DFT results

1. rhombohedral ordered Hg0.6Cd0.4Te in R-3m: PBEsol energy of formation -0.1 eV/atom
2. rhombohedral nickel carbide: RPA@r2SCAN energy of formation 0.1 eV/atom; vs experiment: Ni3C (hexagonal, R-3c): formation enthalpy = 36 kJ/mol (298 K)
3. monoclinic Cu2CdSnS2Se2 in Pc: r²SCAN energy of formation -0.5 eV/atom
4. orthorhombic NbRuCoAl in Pmmm: PET-OMat-S (machine-learned potential) energy of formation -0.4 eV/atom
5. orthorhombic MnCo2Ni5 in Cmmm: MACE-MPA-0 (machine-learned potential) energy of formation 0.0 eV/atom
6. Y5Sc3Sb6As2 in R-3m: HSE06 (remark: doubtful: it includes the strain energy of another functional's geometry) energy of formation -1.3 eV/atom
7. LaYO3 in R3: SevenNet-l3i5+D3(BJ) (machine-learned potential) energy of formation -3.5 eV/atom
8. La2Y4Li5Ag in I4/mmm: vdW-DF2 (remark: doubtful: it includes the strain energy of another functional's geometry) energy of formation 0.0 eV/atom
9. monoclinic Pt10NiPd in P2/m: PBEsol energy of formation 0.0 eV/atom
10. Ti2Ni3Cu3 in R32: r²SCAN energy of formation -0.3 eV/atom
11. shandite-type Co3Sn2S2: LDA energy of formation -0.4 eV/atom
12. Mg3SnGe5P6 in Cm: HSE06 (remark: doubtful: it includes the strain energy of another functional's geometry) energy of formation -0.2 eV/atom
13. tetragonal TaPd8 in I4/mmm: PBEsol energy of formation -0.3 eV/atom
14. PdTl2F6 in P-3m1: LDA energy of formation -1.7 eV/atom
15. tetragonal TiNi4In3 in I4/mmm: LDA (remark: doubtful: it includes the strain energy of another functional's geometry) energy of formation -0.3 eV/atom
16. tetragonal Ba4CuAgSc2O8 in I4/mmm: PBEsol energy of formation -2.0 eV/atom